First-principles data

Within r2SCAN with semicore states, an O atom (bonded to 1 In and 3 Zn at 1.95 to 2.14 Å) in In-Zn-O in the amorphous phase (In:Zn at. ratio 1:3) (defect-free, quenched sample 6) (remark: such values missed their lab check; a learned potential made the glass) is found to have a quadrupole coupling C_Q of ¹⁷O of -2.45 MHz.
An O atom (bonded to 3 Ga at 1.84 to 1.95 Å) in In-Ga-O in the amorphous phase (In:Ga at. ratio 1:5) (defect-free, quenched sample 6) was studied in LAK on r2SCAN geometries (remark: such values missed their lab check; a learned potential made the glass), where its quadrupole coupling C_Q of ¹⁷O equals 5.12 MHz.
Within DFT-r2SCAN, an O atom (bonded to 3 In and 1 Zn; 3.49 Å from the defect) at interstitial H (charge -1; as H on metal; nearest metals In at 1.8 Å, In at 1.9 Å, In at 3.0 Å, In at 3.5 Å and Zn at 3.6 Å) in amorphous In-Zn oxide (In:Zn = 5:1) (remark: such values missed their lab check; a learned potential made the glass; usually not the lowest form at this charge) is found to have a quadrupole coupling C_Q of ¹⁷O of 2.52 MHz and a field-gradient asymmetry η of 0.85.
Within LAK on r2SCAN geometries, an O atom (bonded to 1 In and 3 Zn at 1.96 to 2.35 Å) in In-Zn-O in the amorphous phase (In:Zn at. ratio 1:5) (defect-free, quenched sample 6) (remark: such values missed their lab check; a learned potential made the glass) is found to have a quadrupole coupling C_Q of ¹⁷O of -1.49 MHz.
Within DFT-r2SCAN, an O atom (bonded to 4 In; 3.62 Å from the defect) at interstitial H (charge -1; as H on metal; nearest metals In at 1.9 Å, In at 2.1 Å, In at 2.9 Å, In at 3.3 Å and In at 3.4 Å) in amorphous-phase In₂O₃ (remark: such values missed their lab check; a learned potential made the glass; usually not the lowest form at this charge) is found to have a quadrupole coupling C_Q of ¹⁷O of 2.88 MHz and a field-gradient asymmetry η of 0.64.
An O atom (bonded to 3 Ga; 3.68 Å from the defect) (the lower in coupling of 2 such) at an O vacancy (charge 0; the missing O was bonded to 4 Ga; nearest metals Ga at 2.0 Å, Ga at 2.1 Å, Ga at 2.3 Å, Ga at 2.3 Å and Ga at 3.1 Å) in amorphous-phase Ga₂O₃ was studied in LAK on r2SCAN geometries (remark: such values missed their lab check; a learned potential made the glass), where its quadrupole coupling C_Q of ¹⁷O equals 4.73 MHz.
An O atom (bonded to 1 In and 2 Ga; 3.98 Å from the defect) at an O vacancy with two H 3.5 and 4.1 Å away (charge 0; as two H on metals; the missing O was bonded to 1 In and 2 Ga; the metals nearest to the vacant site are Ga at 2.0 Å, In at 2.0 Å, Ga at 2.3 Å, In at 3.0 Å and In at 3.5 Å) in In-Ga-O in the amorphous phase (In:Ga at. ratio 1:2) was studied in HSE06 on r2SCAN geometries (remark: such values missed their lab check; a learned potential made the glass), where its quadrupole coupling C_Q of ¹⁷O equals 3.94 MHz.
Within DFT-r2SCAN, an O atom (bonded to 4 In; 3.12 Å from the defect) at an O vacancy holding one H (charge +1; as H on metal; the missing O was bonded to 2 In and 1 Ga; nearest metals In at 1.9 Å, Ga at 2.0 Å, In at 2.5 Å, In at 3.4 Å and In at 3.4 Å) in In-Ga-O in the amorphous phase (In:Ga at. ratio 2:1) (remark: such values missed their lab check; a learned potential made the glass; the sign means little, as η is near 1) is found to have a quadrupole coupling C_Q of ¹⁷O of -1.75 MHz and a field-gradient asymmetry η of 0.95.
Within LAK on r2SCAN geometries, an O atom (bonded to 4 Zn; 3.21 Å from the defect) at an O vacancy holding two H (charge +2; as one H on metal and a hydroxyl; the missing O was bonded to 1 Ga and 3 Zn; nearest metals Ga at 1.8 Å, Zn at 1.9 Å, Zn at 2.5 Å, Ga at 3.2 Å and Zn at 3.2 Å) in amorphous Ga-Zn oxide (Ga:Zn = 1:5) (remark: such values missed their lab check; a learned potential made the glass) is found to have a quadrupole coupling C_Q of ¹⁷O of -0.92 MHz.
Within LAK on r2SCAN geometries, an O atom (bonded to 3 In; 3.67 Å from the defect) at an O vacancy (charge 0; the missing O was bonded to 4 In; nearest metals In at 1.8 Å, In at 2.0 Å, In at 2.4 Å, In at 2.7 Å and In at 3.9 Å) in amorphous In-Ga-Zn-O (In:Ga:Zn = 10:1:1) (remark: such values missed their lab check; a learned potential made the glass) is found to have a quadrupole coupling C_Q of ¹⁷O of 3.81 MHz.
Within LAK on r2SCAN geometries, an O atom (bonded to 2 Ga and 1 Zn at 1.83 to 2.03 Å) in Ga-Zn-O in the amorphous phase (Ga:Zn at. ratio 2:1) (defect-free, quenched sample 4) (remark: such values missed their lab check; a learned potential made the glass; the sign means little, as η is near 1) is found to have a quadrupole coupling C_Q of ¹⁷O of 3.74 MHz.
An O atom (bonded to 2 In and 2 Ga at 1.87 to 2.45 Å) in In-Ga-O in the amorphous phase (In:Ga at. ratio 3:1) (defect-free, quenched sample 6) was studied in r2SCAN with semicore states (remark: such values missed their lab check; a learned potential made the glass), where its quadrupole coupling C_Q of ¹⁷O equals 2.95 MHz.
Within LAK on r2SCAN geometries, an O atom (bonded to 2 In and 2 Zn at 1.93 to 2.42 Å) in In-Zn-O in the amorphous phase (In:Zn at. ratio 2:1) (defect-free, quenched sample 6) (remark: such values missed their lab check; a learned potential made the glass) is found to have a quadrupole coupling C_Q of ¹⁷O of 5.30 MHz.
Within LAK on r2SCAN geometries, an O atom (bonded to 1 In and 2 Ga at 1.87 to 2.11 Å) in amorphous In-Ga-Zn-O (In:Ga:Zn = 2:3:1) (defect-free, quenched sample 3) (remark: such values missed their lab check; a learned potential made the glass) is found to have a quadrupole coupling C_Q of ¹⁷O of 5.54 MHz.
Within HSE06 on r2SCAN geometries, an O atom (bonded to 3 In and 1 Ga; 3.42 Å from the defect) at interstitial H (charge -1; as a hydroxyl; nearest metals In at 2.4 Å, Ga at 2.4 Å, Ga at 2.5 Å, Ga at 2.8 Å and Ga at 3.1 Å) in amorphous In-Ga oxide (In:Ga = 1:1) (remark: such values missed their lab check; a learned potential made the glass; it may ionize in a larger cell; metals trap two of the electrons, and in HSE06 such forms are almost never as stable as charge +1) is found to have a quadrupole coupling C_Q of ¹⁷O of 3.22 MHz.
Within DFT-r2SCAN, an O atom (neighbours Zn at 1.96 Å (which has 4 O), Zn at 2.09 Å (4 O), Zn at 2.10 Å (4 O), In at 2.21 Å (5 O); 3.03 Å from the defect) at an O vacancy (charge +2; the missing O was bonded to 4 Zn; nearest metals Zn at 2.0 Å, Zn at 2.4 Å, Zn at 2.8 Å, Zn at 2.8 Å and Zn at 3.1 Å) in In-Zn-O in the amorphous phase (In:Zn at. ratio 1:2) (remark: such values missed their lab check; a learned potential made the glass; includes a lasting rearrangement of the glass) is found to have a quadrupole coupling C_Q of ¹⁷O of 2.89 MHz and a field-gradient asymmetry η of 0.40.